formula	system	functional	remark	result
thermal ALD of RuAl on Al-terminated RuAl(100) from Ru(tmm)(CO)3, then Al(C2H5)3	doses: 10 Pa for 2 s then 100 Pa for 10 s, with 5 s purges, tmm: trimethylenemethane	a mean-field microkinetic model on rev-vdW-DF2 (worse than guessing on published processes)	this model missed its lab check; growth from the precursor alone may be false; the model has no sink for the precursor's carbon, so any that stays limits growth; the cycles deposit an excess of the co-reactant's metal, with solid Al2O3 favoured; the co-reactant alone keeps depositing its own metal	net growth per cycle (GPC) of Al at 300 °C 220 atoms/nm²; net growth per cycle (GPC) of Ru at 300 °C 0.026 atoms/nm²
thermal ALD of CuAl2 on Al-terminated θ-CuAl2(001) from [CuCl]3, then Al(CH3)3, then H2	doses: 10 Pa for 2 s then 100 Pa for 10 s then 100 Pa for 10 s, with 5 s purges	a mean-field microkinetic model on r²SCAN+rVV10//rev-vdW-DF2 (worse than guessing on published processes)	this model missed its lab check; growth from the precursor alone may be false; saturation is unsure, as dense layers rebuild the surface; unlimited, CVD-like growth from an endless supply of gas, with solid C favoured; the amount may depend on the film's assumed reach; the co-reactant alone keeps depositing its own metal	net growth per cycle (GPC) of Al at 400 °C 100 atoms/nm²; net growth per cycle (GPC) of Cu at 400 °C 52 atoms/nm²
thermal ALD of TiAl on Al-terminated γ-TiAl(110) from Ti(N(CH3)2)4, then AlH(CH3)2	doses: 10 Pa for 2 s then 100 Pa for 10 s, with 5 s purges	a mean-field microkinetic model on RPBE//rev-vdW-DF2 (worse than guessing on published processes)	this model missed its lab check; the model has no sink for the precursor's carbon, so any that stays limits growth; some by-products' volatility is assumed; saturation is unsure, as dense layers rebuild the surface; no growth of TiAl, with solid TiC favoured; that may be false, as this functional puts deposition too far uphill	net growth per cycle (GPC) of Al at 100 °C 0.00 atoms/nm²; net growth per cycle (GPC) of Ti at 100 °C 0.00 atoms/nm²
thermal ALD of CoAl on Al/Co-terminated CoAl(110) from Co(iPr-dad)2, then Al(C2H5)3	doses: 10 Pa for 2 s then 100 Pa for 10 s, with 5 s purges, iPr-dad: 1,4-diisopropyl-1,4-diazabutadiene	a mean-field microkinetic model on optB88-vdW//rev-vdW-DF2 (worse than guessing on published processes)	this model missed its lab check; the model has no sink for the precursor's carbon, so any that stays limits growth; no growth of CoAl, with solid C favoured; that may be false, as this functional puts deposition too far uphill; not yet steady	net growth per cycle (GPC) of Al at 200 °C 0.041 atoms/nm²; net growth per cycle (GPC) of Co at 200 °C 0.00 atoms/nm²; net growth per cycle (GPC) of Al at 400 °C 0.052 atoms/nm²; net growth per cycle (GPC) of Co at 400 °C 0.00 atoms/nm²